DFT results

Formula  Case  Functional  Bond length from Re to F [Å]  Shortest bond length from Re to oxo [Å]  Longest bond length from Re to oxo [Å]  Bond length from Re to water [Å]
[ReO3F(H2O)2](aq)  S = 0 state in a distorted octahedral environment  B3LYP-D4/C-PCM with no outer waters  1.957  1.712  1.720  2.293